Computed values

According to DFT-r2SCAN, an O atom (bonded to 3 In and 1 Zn; to 2 In and 1 Zn without the defect; 3.47 Å from the defect) at an O vacancy (charge 0; the missing O was bonded to 3 In; nearest metals In at 1.5 Å, In at 1.9 Å, In at 2.7 Å, In at 2.8 Å and Zn at 2.9 Å) in a-InZnO (In:Zn = 5:1) (remark: not checked against measurements; a learned potential made the glass; with the core hole its sign may differ) has an initial-state O 1s binding-energy shift (relative to its element's mean in the defect-free film) of 0.66 eV and an initial-state O 1s binding-energy shift (relative to the same atom without the defect) of 0.37 eV. At the DFT-r2SCAN level, the Al(Sc)-N(O) complex in cubic Sc2O3 (charge +4, C1 symmetry, local vibrational mode: the 3rd highest of 6 found about its light atoms) (remark: its lab check passed, but had no case like this) shows a harmonic wavenumber of 836 cm-1.